First-principles data

DFT (PBEsol) run on InGaAl3Sb5 (Cm) finished: conduction-band effective mass = 0.05 m_e